DFT results

When the bond scission of adsorbed Ir(CH2CHCHCH2) that gives Ir(CH2CHCCH2)* and H* on iridium (111) is calculated with harmonic transition-state theory on rev-vdW-DF2 (remark: this method missed its lab check on barriers), the log10 of the forward rate constant in s⁻¹ (200 °C) is 4.4, the log10 of the forward rate constant in s⁻¹ (300 °C) is 5.7, the log10 of the forward rate constant in s⁻¹ (400 °C) is 6.6 and the log10 of the backward rate constant in s⁻¹ (300 °C, per site at unit coverages) is 6.7.

We ran harmonic transition-state theory on rev-vdW-DF2 on the reaction CH3C(O)CHCHCHC* + O* → CH3C(O)CHCCHC* + OH* on Ru(0001) (remark: this method missed its lab check on barriers) and found that its log10 of the forward rate constant in s⁻¹ (200 °C, per site at unit coverages) is -1.9, its log10 of the forward rate constant in s⁻¹ (300 °C, per site at unit coverages) is 0.8, its log10 of the forward rate constant in s⁻¹ (400 °C, per site at unit coverages) is 2.7 and its log10 of the backward rate constant in s⁻¹ (300 °C, per site at unit coverages) is 3.8.

We ran harmonic transition-state theory on RPBE//rev-vdW-DF2 on the ε-TaN(10-11) surface reaction TaNCl3(ad) + H(ad) → TaNCl2(ad) + HCl(ad) (N termination) (remark: probably too high; only an estimate, as no saddle converged; a reactant or product has no intact minimum) and found that its log10 of the forward rate constant in s⁻¹ (200 °C, per site at unit coverages) is -13.6, its log10 of the forward rate constant in s⁻¹ (300 °C, per site at unit coverages) is -8.5 and its log10 of the forward rate constant in s⁻¹ (400 °C, per site at unit coverages) is -5.0.

When the conversion of adsorbed H2O and adsorbed chlorine into adsorbed HCl and adsorbed OH on Rh(111) is calculated with harmonic transition-state theory on rev-vdW-DF2 (remark: this method missed its lab check on barriers; only an estimate, as no saddle converged), the log10 of the forward rate constant in s⁻¹ (200 °C, per site at unit coverages) is -2.3, the log10 of the forward rate constant in s⁻¹ (300 °C, per site at unit coverages) is 0.2, the log10 of the forward rate constant in s⁻¹ (400 °C, per site at unit coverages) is 2.0 and the log10 of the backward rate constant in s⁻¹ (300 °C, per site at unit coverages) is 11.7.